At the r2SCAN+rVV10 on rescaled rev-vdW-DF2 geometries level, one W atom filling a monovacancy 2.3 Å beneath the Pd(111) surface (remark: the same calculation in rev-vdW-DF2 missed its lab check on pure metals) shows a substitution energy (W taken from solid W, Pd returned to solid Pd) of -1.59 eV and a segregation energy (from the like site 4.5 Å deep, negative if this site is favored) of -0.21 eV.
At the ωB97M(2)//PBE0-D3(BJ) level, the gas-phase reaction Cu(NEt2) → Cu(NHEt) + C2H4 (remark: not checked against measurements; the program warned about an electronic state) shows an activation enthalpy at 298 K (one step) of 233.3 kJ/mol.
According to PBE0-D3(BJ)//ωB97X-D3(BJ), the electron-induced dipolar dissociation of gaseous AlOF2 into F⁻ and AlOF⁺ (remark: not checked against measurements) has a thermochemical threshold energy at 0 K of 11.89 eV.
At the r2SCAN level, an O atom (bonded to 1 In and 3 Zn; 3.08 Å from the defect) at an O vacancy (charge +2; the missing O was bonded to 2 In and 2 Zn; nearest metals In at 2.4 Å, Zn at 2.5 Å, Zn at 2.5 Å, In at 2.7 Å and Zn at 3.0 Å) in amorphous indium gallium zinc oxide with an atomic ratio of In:Ga:Zn = 5:1:3 (remark: such values missed their lab check; a learned potential made the glass) shows a quadrupole coupling C_Q of ¹⁷O of 2.02 MHz and a field-gradient asymmetry η of 0.37.